formula  symmetry  system  method  remark  result
tetragonal BaZn2As2  -  neutral As antisite on the Zn site, supercell size: 25 atoms  PBE  -  density of states within about 0.4 eV of the Fermi level 0.156 states/eV per atom
Ba2TiNbO6  Cmmm  F substituting for O (next to 2 Ti), 1 in 18  r2SCAN+D3(BJ)  -  density of states within about 0.4 eV of the Fermi level 0.259 states/eV per atom
Co-Cu compound CoCu5  P-3m1, #164  Pd substituting for Cu (site 1 of 3), x_Pd = 20%  LDA  -  density of states within about 0.4 eV of the Fermi level 0.643 states/eV per atom; spin polarisation near the Fermi level -43.84 %; net spin moment of the cell 1.707 μB; largest spin moment on one atom 1.559 μB
GaSe (gallium selenide)  P6_3/mmc, #194  (11-20) surface, 9.6 Å thick  r2SCAN  doubtful  density of states within about 0.4 eV of the Fermi level 0.283 states/eV per atom
LaNbInC  P63mc  Al substituting for In, 25% Al  revPBE  -  density of states within about 0.4 eV of the Fermi level 0.664 states/eV per atom
In4NPAs2  R3m, #160  neutral As-site vacancy (site 1 of 2), supercell size: 32 atoms  r2SCAN  -  density of states within about 0.4 eV of the Fermi level 0.123 states/eV per atom
TiSnTe4 (titanium tin telluride)  P3m1, #156  -  rev-vdW-DF2  -  density of states within about 0.4 eV of the Fermi level 0.596 states/eV per atom
Ti3ZrCrN5 (titanium zirconium chromium nitride)  Cm, #8  -  optB86b-vdW  doubtful: the k-mesh, or the interpolation on it, may be too coarse  density of states within about 0.4 eV of the Fermi level 0.463 states/eV per atom
V3Al3Bi2Sb  C2  -  LDA  -  density of states within about 0.4 eV of the Fermi level 0.623 states/eV per atom; spin polarisation near the Fermi level 8.36 %; largest spin moment on one atom 0.496 μB; energy of mixing from VAlBi and VAlSb in the P3112 structure 6.286 meV/atom
Li-Rh-Ga compound Li2RhGa  F-43m, #216  Au substituting for Rh, substituted fraction x = 1/8  PBE  -  density of states within about 0.4 eV of the Fermi level 0.350 states/eV per atom
Sc2ZrAs2Se2  Pmmm, #47  S substituting for Se (next to 2 Sc and 2 Zr), substituted fraction x = 1/8  r2SCAN  -  density of states within about 0.4 eV of the Fermi level 0.325 states/eV per atom
SrCuSb (strontium copper antimonide)  P6_3/mmc, #194  Sc substituting for Sr, x_Sc = 12.5%  PBEsol  -  density of states within about 0.4 eV of the Fermi level 0.384 states/eV per atom
HfMoS4  Cm  -  LDA  doubtful  density of states within about 0.4 eV of the Fermi level 0.173 states/eV per atom
Sn2Si3C4Ge  Cm, #8  P substituting for C (site 3 of 4), substituted fraction x = 1/12  PBEsol  -  density of states within about 0.4 eV of the Fermi level 0.156 states/eV per atom
B20 NiSi  P2_13, #198  Pt substituting for Ni, substituted fraction x = 1/16  PBE  -  density of states within about 0.4 eV of the Fermi level 0.376 states/eV per atom
r-TiAl2  -  -  LDA  -  density of states within about 0.4 eV of the Fermi level 0.447 states/eV per atom